AgAu3Pd4Sc4 in #44 / DFT (r2SCAN) / cell volume per atom: 17.6 Å³ per atom
TaNb2Au6In3 in Cmmm / DFT (LDA) / electronic density of states near the Fermi level (within about 0.4 eV): 0.472 states/eV per atom
Cl6KRbSn in #156 / hybrid DFT (HSE06) / largest normal-mode wavenumber at the simulation cell's Brillouin-zone center: 309.3 cm^-1
S4Se3Zn7 in #160 / DFT (r2SCAN) / formation energy: -0.92 eV/atom
YHI2 in P63/mmc / SCAN+rVV10 / mh* (harmonic average over directions): 1.571 m_0
HfSi6V2 in #21 / DFT-PBEsol / bulk modulus: 169 GPa
ordered Ge0.625Sn0.375 in #115 / rSCAN / calculated band gap: 0.00 eV
Al2As5Ga2In in #119 / PET-OMat-S (machine-learned potential) / formation energy: -0.36 eV/atom